Rh incorporated on the Ga sublattice (RhGa) in cubic ordered Ga0.75Al0.25P (space group P-43m, No. 215) (an ordered alloy) was studied in DFT-HSE06, where its distance from the Rh atom to its nearest neighbour, P (charge +2) equals 2.26 Å, its displacement of the Rh atom from the lattice site (charge +2) equals 0.01 Å, its distance from the Rh atom to its nearest neighbour, P (charge +1) equals 2.28 Å, its displacement of the Rh atom from the lattice site (charge +1) equals 0.10 Å, its distance from the Rh atom to its nearest neighbour, P (charge 0) equals 2.28 Å and its displacement of the Rh atom from the lattice site (charge 0) equals 0.28 Å.